First-principles data

Calculations on an O atom (bonded to 2 In and 1 Zn; 3.61 Å from the defect) at an O vacancy holding two H (charge 0; as two H on metals; the missing O was bonded to 2 In and 1 Ga; nearest metals Ga at 1.8 Å, In at 2.3 Å, Zn at 2.8 Å, In at 2.9 Å and Zn at 3.5 Å) in amorphous InGaZnO4 quenched at 270 K/ps with HSE06 on r2SCAN geometries (remark: such values missed their lab check; a learned potential made the glass; includes a lasting rearrangement of the glass) yield a C_Q (e²qQ/h) of ¹⁷O of 4.42 MHz.
With LAK on r2SCAN geometries, we obtain for an O atom (bonded to 3 Ga; 3.47 Å from the defect) at interstitial H (charge +1; as a hydroxyl; nearest metals Ga at 2.4 Å, Ga at 2.5 Å, Ga at 2.7 Å, Ga at 3.1 Å and Ga at 3.3 Å) in amorphous Ga2O3 (remark: such values missed their lab check; a learned potential made the glass; includes a lasting rearrangement of the glass) a C_Q (e²qQ/h) of ¹⁷O of 6.56 MHz.
With LAK on r2SCAN geometries, we obtain for an O atom (bonded to 2 In, 1 Ga and 1 Zn; 2.94 Å from the defect) at an O vacancy (charge +2; the missing O was bonded to 1 Ga and 2 Zn; nearest metals Zn at 2.4 Å, Ga at 2.5 Å, Zn at 2.7 Å, Zn at 3.0 Å and Zn at 3.4 Å) in amorphous In-Ga-Zn oxide (In:Ga:Zn = 5:1:3) (remark: such values missed their lab check; a learned potential made the glass; includes a lasting rearrangement of the glass; the sign means little, as η is near 1) a C_Q (e²qQ/h) of ¹⁷O of -2.47 MHz.
Calculations on an O atom (bonded to 2 Ga and 1 Zn; 2.95 Å from the defect) at an O vacancy holding one H (charge +1; as H on metal; the missing O was bonded to 2 Ga and 2 Zn; nearest metals Zn at 1.6 Å, Zn at 1.9 Å, Ga at 3.1 Å, Zn at 3.1 Å and Ga at 3.2 Å) in amorphous gallium zinc oxide with an atomic Ga:Zn ratio of 1:1 with DFT-r2SCAN (remark: such values missed their lab check; a learned potential made the glass; includes a lasting rearrangement of the glass) yield a C_Q (e²qQ/h) of ¹⁷O of 6.01 MHz and an asymmetry ηQ of the quadrupole coupling tensor of 0.36.
With LAK on r2SCAN geometries, we obtain for an O atom (bonded to 3 In; 3.14 Å from the defect) at interstitial H (charge -1; as a hydroxyl; nearest metals Zn at 2.5 Å, In at 2.6 Å, In at 2.6 Å, In at 3.0 Å and In at 3.3 Å) in amorphous indium gallium zinc oxide with an atomic ratio of In:Ga:Zn = 10:1:1 (remark: such values missed their lab check; a learned potential made the glass; it may ionize in a larger cell; metals trap two of the electrons, and in HSE06 such forms are almost never as stable as charge +1) a C_Q (e²qQ/h) of ¹⁷O of 3.19 MHz.
With DFT-r2SCAN, we obtain for an O atom (bonded to 1 In, 1 Ga and 2 Zn; 3.23 Å from the defect) at an O vacancy holding one H (charge +1; as H on metal; the missing O was bonded to 1 Ga and 3 Zn; nearest metals Ga at 1.7 Å, Zn at 2.1 Å, Zn at 2.4 Å, Zn at 2.8 Å and Zn at 3.3 Å) in amorphous indium gallium zinc oxide with an atomic ratio of In:Ga:Zn = 1:3:6 (remark: such values missed their lab check; a learned potential made the glass) a C_Q (e²qQ/h) of ¹⁷O of -3.00 MHz and an asymmetry ηQ of the quadrupole coupling tensor of 0.37.
With HSE06 on r2SCAN geometries, we obtain for an O atom (bonded to 3 Ga; 3.19 Å from the defect) at an O vacancy (charge 0; the missing O was bonded to 1 In, 1 Ga and 1 Zn; nearest metals Ga at 1.4 Å, Zn at 1.5 Å, In at 2.8 Å, Ga at 3.3 Å and Zn at 3.5 Å) in amorphous In-Ga-Zn oxide (In:Ga:Zn = 1:1:4) (remark: such values missed their lab check; a learned potential made the glass) a C_Q (e²qQ/h) of ¹⁷O of 4.95 MHz.
Calculations on an O atom (bonded to 3 In at 2.03 to 2.08 Å) in amorphous indium gallium zinc oxide with an atomic ratio of In:Ga:Zn = 3:1:2 (defect-free, melt-quenched sample 3) with DFT-r2SCAN (remark: such values missed their lab check; a learned potential made the glass) yield a C_Q (e²qQ/h) of ¹⁷O of 4.84 MHz and an asymmetry ηQ of the quadrupole coupling tensor of 0.41.
Calculations on an O atom (bonded to 2 In and 1 Ga; 3.95 Å from the defect) at interstitial H (charge -1; as H on metal; nearest metals Zn at 1.8 Å, In at 1.9 Å, Ga at 2.9 Å, Zn at 3.1 Å and In at 3.1 Å) in amorphous indium gallium zinc oxide with an atomic ratio of In:Ga:Zn = 3:2:1 with DFT-r2SCAN (remark: such values missed their lab check; a learned potential made the glass; usually not the lowest form at this charge) yield a C_Q (e²qQ/h) of ¹⁷O of 5.86 MHz and an asymmetry ηQ of the quadrupole coupling tensor of 0.11.
Calculations on an O atom (bonded to 3 In; 3.87 Å from the defect) at an O vacancy holding two H (charge 0; as two H on metals; the missing O was bonded to 4 In; nearest metals In at 2.1 Å, In at 2.2 Å, In at 2.7 Å, In at 3.0 Å and In at 3.5 Å) in amorphous indium zinc oxide with an atomic In:Zn ratio of 2:1 with LAK on r2SCAN geometries (remark: such values missed their lab check; a learned potential made the glass; the structure isn't a minimum in HSE06) yield a C_Q (e²qQ/h) of ¹⁷O of 2.34 MHz.
Calculations on an O atom (of a hydroxyl; neighbours Zn at 2.03 Å (which has 4 O), In at 2.16 Å (5 O); H at 1.018 Å; 1.02 Å from the defect) at interstitial H (charge -1; as a hydroxyl; nearest metals Zn at 2.3 Å, In at 2.6 Å, In at 2.8 Å, Zn at 2.9 Å and In at 2.9 Å) in amorphous indium gallium zinc oxide with an atomic ratio of In:Ga:Zn = 5:1:6 with HSE06 on r2SCAN geometries (remark: such values missed their lab check; a learned potential made the glass; it may ionize in a larger cell; metals trap two of the electrons, and in HSE06 such forms are almost never as stable as charge +1) yield a C_Q (e²qQ/h) of ¹⁷O of -2.80 MHz and an asymmetry ηQ of the quadrupole coupling tensor of 0.41.
Calculations on an O atom (bonded to 2 In and 2 Zn at 2.02 to 2.14 Å) in amorphous indium gallium zinc oxide with an atomic ratio of In:Ga:Zn = 4:2:3 (defect-free, melt-quenched sample 6) with HSE06 on r2SCAN geometries (remark: such values missed their lab check; a learned potential made the glass) yield a C_Q (e²qQ/h) of ¹⁷O of -2.94 MHz.
With DFT-r2SCAN, we obtain for an O atom (bonded to 1 Ga and 2 Zn; 3.24 Å from the defect) at an O vacancy holding two H (charge 0; as two H on metals; the missing O was bonded to 1 Ga and 3 Zn; nearest metals Zn at 1.7 Å, Zn at 1.9 Å, Zn at 1.9 Å, Ga at 2.4 Å and In at 3.5 Å) in amorphous indium gallium zinc oxide with an atomic ratio of In:Ga:Zn = 1:2:1 (remark: such values missed their lab check; a learned potential made the glass; includes a lasting rearrangement of the glass) a C_Q (e²qQ/h) of ¹⁷O of 3.04 MHz and an asymmetry ηQ of the quadrupole coupling tensor of 0.81.
With DFT-r2SCAN, we obtain for an O atom (bonded to 2 In and 1 Ga; 3.29 Å from the defect) at an O vacancy (charge 0; the missing O was bonded to 2 In and 1 Ga; nearest metals Ga at 1.7 Å, In at 1.9 Å, In at 2.0 Å, Ga at 3.7 Å and In at 3.7 Å) in amorphous indium gallium oxide with an atomic In:Ga ratio of 1:1 (remark: such values missed their lab check; a learned potential made the glass; the structure isn't a minimum in HSE06) a C_Q (e²qQ/h) of ¹⁷O of 4.85 MHz and an asymmetry ηQ of the quadrupole coupling tensor of 0.67.
With LAK on r2SCAN geometries, we obtain for an O atom (bonded to 4 In; 3.32 Å from the defect) at an O vacancy holding one H (charge -1; as H on metal; the missing O was bonded to 2 In and 1 Ga; nearest metals Ga at 1.9 Å, In at 2.2 Å, In at 2.5 Å, In at 3.5 Å and In at 3.7 Å) in amorphous indium gallium zinc oxide with an atomic ratio of In:Ga:Zn = 3:1:1 (remark: such values missed their lab check; a learned potential made the glass; it may ionize in a larger cell; metals trap two of the electrons, and in HSE06 such forms are almost never as stable as charge +1) a C_Q (e²qQ/h) of ¹⁷O of 2.38 MHz.
With LAK on r2SCAN geometries, we obtain for an O atom (bonded to 3 In and 1 Ga; 2.91 Å from the defect) at interstitial H (charge -1; as a hydroxyl; nearest metals Ga at 2.4 Å, Ga at 2.7 Å, In at 2.7 Å, Ga at 2.8 Å and Ga at 3.1 Å) in amorphous indium gallium zinc oxide with an atomic ratio of In:Ga:Zn = 2:1:1 (remark: such values missed their lab check; a learned potential made the glass; the structure isn't a minimum in HSE06; it may ionize in a larger cell; metals trap two of the electrons, and in HSE06 such forms are almost never as stable as charge +1) a C_Q (e²qQ/h) of ¹⁷O of 2.38 MHz.
Calculations on an O atom (bonded to 2 In and 2 Zn; 2.71 Å from the defect) at an O vacancy holding two H (charge +2; as one H on metal and a hydroxyl; the missing O was bonded to 2 In and 2 Zn; nearest metals Zn at 2.0 Å, In at 2.1 Å, In at 2.6 Å, Zn at 3.0 Å and Zn at 3.0 Å) in amorphous indium zinc oxide with an atomic In:Zn ratio of 1:2 with DFT-r2SCAN (remark: such values missed their lab check; a learned potential made the glass) yield a C_Q (e²qQ/h) of ¹⁷O of 1.96 MHz and an asymmetry ηQ of the quadrupole coupling tensor of 0.73.
With HSE06 on r2SCAN geometries, we obtain for an O atom (bonded to 2 Ga; 2.85 Å from the defect) at interstitial H (charge -1; as H on metal; nearest metals Ga at 1.5 Å, Ga at 2.0 Å, Ga at 3.2 Å, Zn at 3.3 Å and Ga at 3.6 Å) in amorphous gallium zinc oxide with an atomic Ga:Zn ratio of 5:1 (remark: such values missed their lab check; a learned potential made the glass; usually not the lowest form at this charge; includes a lasting rearrangement of the glass) a C_Q (e²qQ/h) of ¹⁷O of -5.30 MHz.
With DFT-r2SCAN, we obtain for an O atom (bonded to 2 In and 1 Zn; 3.02 Å from the defect) at interstitial H (charge -1; as H on metal; nearest metals In at 1.8 Å, Zn at 2.1 Å, In at 2.6 Å, Zn at 2.8 Å and In at 3.0 Å) in amorphous indium gallium zinc oxide with an atomic ratio of In:Ga:Zn = 4:1:1 (remark: such values missed their lab check; a learned potential made the glass; usually not the lowest form at this charge) a C_Q (e²qQ/h) of ¹⁷O of 5.33 MHz and an asymmetry ηQ of the quadrupole coupling tensor of 0.18.
With DFT-r2SCAN, we obtain for an O atom (bonded to 3 In at 2.02 to 2.11 Å) in amorphous In-Ga oxide (In:Ga = 3:1) (defect-free, quenched sample 2) (remark: such values missed their lab check; a learned potential made the glass) a C_Q (e²qQ/h) of ¹⁷O of 4.97 MHz and an asymmetry ηQ of the quadrupole coupling tensor of 0.77.
Calculations on an O atom (bonded to 3 In at 2.03 to 2.11 Å) in amorphous indium zinc oxide with an atomic In:Zn ratio of 1:1 (defect-free, melt-quenched sample 4) with HSE06 on r2SCAN geometries (remark: such values missed their lab check; a learned potential made the glass) yield a C_Q (e²qQ/h) of ¹⁷O of 5.29 MHz.
Calculations on an O atom (bonded to 3 In at 2.05 to 2.12 Å) in amorphous indium zinc oxide with an atomic In:Zn ratio of 5:1 (defect-free, melt-quenched sample 1) with r2SCAN with semicore states (remark: such values missed their lab check; a learned potential made the glass) yield a C_Q (e²qQ/h) of ¹⁷O of 3.30 MHz.
With LAK on r2SCAN geometries, we obtain for an O atom (bonded to 1 In and 2 Ga at 1.85 to 2.07 Å) (the higher in coupling of 2 such) in amorphous indium gallium oxide with an atomic In:Ga ratio of 1:2 (defect-free, melt-quenched sample 1) (remark: such values missed their lab check; a learned potential made the glass) a C_Q (e²qQ/h) of ¹⁷O of 6.12 MHz.
Calculations on an O atom (bonded to 1 In, 1 Ga and 1 Zn; 1.63 Å from the defect) at interstitial H (charge -1; as a hydroxyl; nearest metals Ga at 2.4 Å, Ga at 2.5 Å, Zn at 2.6 Å, Zn at 2.7 Å and In at 2.8 Å) in amorphous indium gallium zinc oxide with an atomic ratio of In:Ga:Zn = 1:3:2 with DFT-r2SCAN (remark: such values missed their lab check; a learned potential made the glass; metals trap two of the electrons, and in HSE06 such forms are almost never as stable as charge +1) yield a C_Q (e²qQ/h) of ¹⁷O of -4.62 MHz and an asymmetry ηQ of the quadrupole coupling tensor of 0.77.
With DFT-r2SCAN, we obtain for an O atom (bonded to 1 In, 1 Ga and 2 Zn; to 2 In and 2 Zn without the defect; 2.76 Å from the defect) at an O vacancy holding one H (charge -1; as H on metal; the missing O was bonded to 1 In and 2 Zn; nearest metals Zn at 1.9 Å, Zn at 2.2 Å, In at 2.4 Å, In at 2.8 Å and Zn at 3.1 Å) in amorphous indium gallium zinc oxide with an atomic ratio of In:Ga:Zn = 2:1:3 (remark: such values missed their lab check; a learned potential made the glass; it may ionize in a larger cell; metals trap two of the electrons, and in HSE06 such forms are almost never as stable as charge +1) a C_Q (e²qQ/h) of ¹⁷O of -2.46 MHz and an asymmetry ηQ of the quadrupole coupling tensor of 0.36.
Calculations on an O atom (bonded to 3 Zn; 3.29 Å from the defect) at an O vacancy holding two H (charge +2; as one H on metal and a hydroxyl; the missing O was bonded to 2 In and 2 Zn; nearest metals In at 2.2 Å, In at 2.6 Å, Zn at 2.7 Å, Zn at 3.0 Å and In at 3.8 Å) in amorphous indium gallium zinc oxide with an atomic ratio of In:Ga:Zn = 2:1:2 with DFT-r2SCAN (remark: such values missed their lab check; a learned potential made the glass; the structure isn't a minimum in HSE06) yield a C_Q (e²qQ/h) of ¹⁷O of 4.91 MHz and an asymmetry ηQ of the quadrupole coupling tensor of 0.38.
With HSE06 on r2SCAN geometries, we obtain for an O atom (bonded to 1 Ga and 3 Zn; 3.09 Å from the defect) at an O vacancy (charge +2; the missing O was bonded to 4 Zn; nearest metals Zn at 1.9 Å, Zn at 2.4 Å, Zn at 2.7 Å, Zn at 2.8 Å and Ga at 3.1 Å) in amorphous Ga-Zn oxide (Ga:Zn = 1:5) (remark: such values missed their lab check; a learned potential made the glass; includes a lasting rearrangement of the glass) a C_Q (e²qQ/h) of ¹⁷O of 2.10 MHz.
With LAK on r2SCAN geometries, we obtain for an O atom (bonded to 1 In and 2 Ga; 3.41 Å from the defect) at interstitial H (charge -1; as a hydroxyl; nearest metals Ga at 2.5 Å, Ga at 2.7 Å, In at 2.8 Å, In at 3.0 Å and Ga at 3.2 Å) in amorphous indium gallium zinc oxide with an atomic ratio of In:Ga:Zn = 2:3:1 (remark: such values missed their lab check; a learned potential made the glass; it may ionize in a larger cell; metals trap two of the electrons, and in HSE06 such forms are almost never as stable as charge +1) a C_Q (e²qQ/h) of ¹⁷O of 4.13 MHz.
Calculations on an O atom (bonded to 2 Ga and 1 Zn; 3.09 Å from the defect) at an O vacancy (charge +2; the missing O was bonded to 1 Ga and 2 Zn; nearest metals Zn at 2.5 Å, Zn at 2.5 Å, Ga at 2.9 Å, Ga at 3.1 Å and Ga at 3.4 Å) in amorphous Ga-Zn oxide (Ga:Zn = 1:2) with HSE06 on r2SCAN geometries (remark: such values missed their lab check; a learned potential made the glass; includes a lasting rearrangement of the glass; the sign means little, as η is near 1) yield a C_Q (e²qQ/h) of ¹⁷O of -4.58 MHz.
With LAK on r2SCAN geometries, we obtain for an O atom (bonded to 4 Zn at 1.91 to 2.06 Å) in amorphous indium zinc oxide with an atomic In:Zn ratio of 1:5 (defect-free, melt-quenched sample 2) (remark: such values missed their lab check; a learned potential made the glass) a C_Q (e²qQ/h) of ¹⁷O of -1.95 MHz.
Calculations on an O atom (bonded to 4 Ga; to 3 Ga without the defect; 2.87 Å from the defect) at interstitial H (charge -1; as H on metal; nearest metals Ga at 1.5 Å, Zn at 1.7 Å, Ga at 2.9 Å, Ga at 3.3 Å and Ga at 3.4 Å) in amorphous In-Ga-Zn oxide (In:Ga:Zn = 1:4:1) with LAK on r2SCAN geometries (remark: such values missed their lab check; a learned potential made the glass; usually not the lowest form at this charge) yield a C_Q (e²qQ/h) of ¹⁷O of 4.28 MHz.
With DFT-r2SCAN, we obtain for an O atom (bonded to 4 Zn; 3.86 Å from the defect) at interstitial H (charge -1; as a hydroxyl; nearest metals Zn at 2.2 Å, In at 2.4 Å, Zn at 2.5 Å, In at 2.6 Å and Zn at 2.6 Å) in amorphous indium zinc oxide with an atomic In:Zn ratio of 1:3 (remark: such values missed their lab check; a learned potential made the glass; it may ionize in a larger cell; metals trap two of the electrons, and in HSE06 such forms are almost never as stable as charge +1; includes a lasting rearrangement of the glass) a C_Q (e²qQ/h) of ¹⁷O of 2.74 MHz and an asymmetry ηQ of the quadrupole coupling tensor of 0.41.